| crystal | symmetry | system | theory | result |
|---|---|---|---|---|
| SrTiO₃ | P4mm, tetragonal | biaxially strained by -0.8% in the (001) plane | MACE-MPA-0 (machine-learned potential) | lowest zone-center optical phonon frequency (negative if imaginary) 79.42 cm⁻¹ |
| TaVMoC2 | R3m | +4.5% uniaxial strain along [1-100] | r²SCAN | electronic DOS in a window of about ±0.2 eV centered on the Fermi energy 0.622 states/eV per atom; energy relative to the unstrained structure 23.86 meV/atom; σ (uniaxial, tension positive) 14.84 GPa |